Sc₂W₃O₁₂ (scandium tungstate) [Pbcn], scandium-on-tungsten antisite defect (ScW), Wyckoff position 8d at (0.14, 0.4, 0.38) by DD-RSH-CAM → transition level ε(+2/+3) measured from the VBM 2.52 eV, transition level ε(+2/+3) measured down from the CBM 5.74 eV, transition level ε(+1/+2) measured from the VBM 3.53 eV, transition level ε(+1/+2) measured down from the CBM 4.72 eV, transition level ε(0/+1) measured from the VBM 4.12 eV, transition level ε(0/+1) measured down from the CBM 4.13 eV
Ba2 Sn1 [Pnma], barium-site vacancy (VBa), 4c position, (x, y, z) = (0.02, 0.25, 0.18) by HSE06 → transition level ε(-1/0) measured from the VBM 0.00 eV, transition level ε(-1/0) measured down from the CBM 0.36 eV, transition level ε(-2/-1) measured from the VBM 0.03 eV, transition level ε(-2/-1) measured down from the CBM 0.34 eV